Simulation summary

CaMg2WN4 [Pmn21, #31] / r2SCAN, for one domain at 0 K / absolute c-axis piezoelectric strain coefficient d_33: 15.0 pC/N
Ba2TiO4 [Fmm2, #42] / r2SCAN, for one domain at 0 K / absolute c-axis piezoelectric strain coefficient d_33: 27.8 pC/N
MgGaTiN3 [Cc, #9] / r2SCAN, for one domain at 0 K / absolute c-axis piezoelectric strain coefficient d_33: 12.5 pC/N
LiFeO2 [Pna21] / r2SCAN+U, for one domain at 0 K / absolute c-axis piezoelectric strain coefficient d_33: 9.4 pC/N
SiO2 [Ama2, #40] / r2SCAN, for one domain at 0 K / absolute c-axis piezoelectric strain coefficient d_33: 0.2 pC/N
Ba2NbSbO6 [R3] / r2SCAN, for one domain at 0 K / absolute c-axis piezoelectric strain coefficient d_33: 64.0 pC/N